Computed values

cubic Al₂Mo₃O₁₂ (space group Ia3̄d)
functional: r2SCAN+U+rVV10
energy of formation: -2.3 eV per atom

monoclinic RhIrCu₂B₂ (space group Cc)
functional: r²SCAN
energy of formation: -0.2 eV per atom

orthorhombic Rb₂HgCd₂Te₄ (space group Ima2)
functional: r2SCAN+rVV10
energy of formation: -0.7 eV per atom

TiPt6Sb (space group R-3m), no spin
functional: r²SCAN
energy of formation: -0.5 eV per atom

tetragonal Rb₂La₄O₄Te₃ (space group I4/mmm)
functional: r²SCAN
energy of formation: -2.7 eV per atom

orthorhombic BaNiO₂ (space group Cmcm)
functional: r2SCAN+U
energy of formation: -2.0 eV per atom

monoclinic AgBe₆Au₁₁O₂₄ (space group Cm)
functional: r2SCAN+rVV10
energy of formation: -0.9 eV per atom

rhombohedral PuBO₃ (space group R3̄c)
functional: r²SCAN
energy of formation: -3.1 eV per atom

monoclinic Ca₂VWO₆ (space group P2₁/c)
functional: r2SCAN+U
energy of formation: -2.8 eV per atom

triclinic Cs₆PtGa₄S₁₀ (space group P1̄)
functional: r²SCAN
energy of formation: -1.2 eV per atom

cubic Nb₄Mn₃Fe (space group Im3̄m)
functional: r²SCAN
energy of formation: 0.0 eV per atom

trigonal Pb₃Zr₂TiO₉ (space group P3m1)
functional: r²SCAN
energy of formation: -2.6 eV per atom